LDA predicts that an AbA CaC AbA BcB CaC AbA-stacked 6-layer WSe₂ (atomic planes listed from the bottom, A/B/C for anions and a/b/c for cations) (remark: not checked against measurements) has a fixed lattice constant (a = a_monolayer) of 3.252 Å, an electrostatic potential step Δφ across the slab (vacuum above minus below) of -196.9 mV and an out-of-plane dipole moment per unit area P_2D (positive upward) of -1.743 pC/m.